r2SCAN+SOC predicts that VMo3 in Immm, #71 has a formation enthalpy of -0.1 eV atom⁻¹.

WC predicts that BaNCOI in Pnma, #62 (remark: doubtful: it includes the strain energy of another functional's geometry) has a formation enthalpy of -1.4 eV atom⁻¹.

AM05 predicts that TaW2Mo in Fm-3m, #225 (remark: doubtful: it includes the strain energy of another functional's geometry) has a formation enthalpy of -0.1 eV atom⁻¹.

r²SCAN gives In3Ga3P2Sb4 in C222, #21 a formation enthalpy of -0.2 eV atom⁻¹.

HSE gives La2SbSe in R-3m, #166 (remark: doubtful: it includes the strain energy of another functional's geometry) a formation enthalpy of -1.9 eV atom⁻¹.

r²SCAN gives V2S3 in R-3c a formation enthalpy of -1.1 eV atom⁻¹.

r²SCAN gives YZr4Ru5 in P4/mmm, #123 a formation enthalpy of -0.7 eV atom⁻¹.

TM gives HfSnSe2Te2 in C2/m, #12 (remark: doubtful: it includes the strain energy of another functional's geometry) a formation enthalpy of -0.7 eV atom⁻¹.

MACE-MPA-0 (machine-learned potential) predicts that Ta2Nb5 in I4/mmm, #139 has a formation enthalpy of 0.0 eV atom⁻¹.

MACE-MPA-0 (machine-learned potential) predicts that Ta4IrRuAl6 in P-3m1, #164 has a formation enthalpy of -0.5 eV atom⁻¹.

r²SCAN predicts that KCl2 in C2/m, #12 has a formation enthalpy of -1.5 eV atom⁻¹.

optB86b-vdW gives YInO3 in P63cm (remark: doubtful: it includes the strain energy of another functional's geometry) a formation enthalpy of -2.8 eV atom⁻¹.